According to DFT-r2SCAN, K on Al's site in InAl7N8 in Cm (an ordered alloy, on the 2a site with 4 N neighbours at a mean 1.91 Å) has a nearest-neighbour K–N distance, charge state -1 of 2.34 Å, a magnitude of the K displacement from its lattice site for defect charge -1 of 0.18 Å, a nearest-neighbour K–N distance, charge state -2 of 2.40 Å and a magnitude of the K displacement from its lattice site for defect charge -2 of 0.14 Å.